Simulation summary

With HSE06, we obtain for In on C's site in 3C-SiC (space group F-43m) (charge +1, 2 unpaired electrons) (remark: rough, as its electronic state depends on the k-points) a minimum principal value of the onsite force-constant tensor Φ_ii of the indium atom of 15.3 eV/Å², a middle eigenvalue of the on-site force-constant matrix of In of 15.3 eV/Å² and an on-site IFC of In (stiffest axis) of 24.4 eV/Å².